{"formula": "C10H12CdN2O8S2", "sg": "P2_1/c, monoclinic", "xc": "r2SCAN+rVV10", "dNN(H–O) [Å]": 0.98, "dNN(H–C) [Å]": 1.08, "dNN(N–C) [Å]": 1.34, "C–C nearest-neighbor distance [Å]": 1.39, "dNN(O–S) [Å]": 1.46, "dNN(Cd–O) [Å]": 2.29}